crystal; symmetry; method; theoretical bandgap [eV]
TiPN3; Cmcm; DFT-r2SCAN; 0.07